First-principles data

When the (Sb_Sn + Zn_Sn) complex in rutile SnO2 in P42/mnm (in its lowest form at each charge) is calculated with DD-r2SCAN (remark: the supercell may bias an open shell's anisotropy; not checked against measurements), the rate of change of formation energy with (001) in-plane biaxial tensile strain at charge 0 is -2 meV/% and the strain derivative of the defect formation energy under uniaxial tension along [100], charge state 0 is 0 meV/%.
We ran hybrid DFT (HSE06) on Ca on Hf's site next to Ta on Hf's site in monoclinic HfO2 in P21/c (in its lowest form at each charge) (remark: the pair may not be bound; the supercell may bias an open shell's anisotropy; not checked against measurements) and found that its rate of change of the formation energy with equibiaxial tensile strain in (001), charge -3, Fermi level at the top of the valence band is -259 meV/% and its strain coefficient of the formation energy for uniaxial stress along [100], tension positive, charge state q = -3, EF = VBM is -176 meV/%.